{"formula": "unpassivated GaP(110) surface", "case": "etch step (*P)2(*PBr)GaBr → the surface without it + GaBr(g) (GaBr leaving; once the site has reacted with 1 Br2), cell area 1.25 nm²", "xc": "rev-vdW-DF2//r2SCAN+rVV10", "remark": "not checked against measurements", "reaction energy to the separated products [eV]": 2.39, "product desorption energy [eV]": 1.03}
{"formula": "GaAlAs2 in the P-4m2 structure with 3.12% substitution of Ga by C (3.4×10²⁰ cm⁻³)", "case": "ordered alloy supercell, periodic charge-neutral doping, pristine r2SCAN lattice constants, SOC not included", "xc": "LAK on r2SCAN geometries", "remark": "not checked against measurements", "theoretical center of gravity of the minority-spin in-gap impurity band relative to the valence-band maximum [eV]": 1.40, "theoretical lower edge of the minority-spin impurity band in the gap relative to the VBM [eV]": 1.00, "theoretical E_top − E_VBM of the minority-spin in-gap impurity band [eV]": 1.51, "in-gap impurity band (IB) occupancy for minority spin [%]": 22, "weight of the minority-spin in-gap impurity states on the C site [%]": 20, "degree of localisation of the minority-spin in-gap impurity band on the atoms neighbouring C [%]": 34}
{"formula": "Si-Br acid hydrolysis of Si(SiH3)3-Br with H3O⁺ (halogen-etched Si cluster model, aqueous)", "case": "microsolvated by 2 extra waters, 1 mol/L etchant, associative route", "xc": "ωB97M-V/SMD//B3LYP-D4", "remark": "this method missed its lab check; the change with temperature is unreliable; rough, as its top isn't a saddle; probably too high, as the hydronium must stay beside the bond", "overall free-energy barrier ΔG‡ (80 °C, largest climb from the reactants or any earlier minimum) [kJ mol⁻¹]": 85.2, "base-10 logarithm of the per-bond Eyring rate in s⁻¹ at 80 °C and an etchant concentration of 1 mol L⁻¹": 0.3, "overall free-energy barrier ΔG‡ (160 °C, largest climb from the reactants or any earlier minimum) [kJ mol⁻¹]": 98.5, "base-10 logarithm of the per-bond Eyring rate in s⁻¹ at 160 °C and an etchant concentration of 1 mol L⁻¹": 1.1}
{"formula": "diamond cubic Si", "sg": "Fd-3m", "case": "Au on Si's site next to Te on Si's site, charge 0, spin 1/2, about Cs symmetry, nucleus: Si with 3 Si at 2.32 Å and 1 Au at 2.35 Å, 2.35 Å from the atom with the most spin", "xc": "HSE", "remark": "rough, as it's sensitive to the k-mesh; the isotropic part lacks core polarization", "A_iso(²⁹Si) [MHz]": 21.6, "b(²⁹Si) (A∥ = a + 2b) [MHz]": 0.68}